First-principles data

Crystal	Space group	Functional	Result
Li2C2	Immm	DFT (r2SCAN)	mean Bader charge (Li) 0.88 e; mean Bader charge (C) -0.88 e
IrRhSb6	C2/m	r2SCAN+rVV10	mean Bader charge (Rh) -0.61 e; mean Bader charge (Ir) -0.88 e; mean Bader charge (Sb) 0.25 e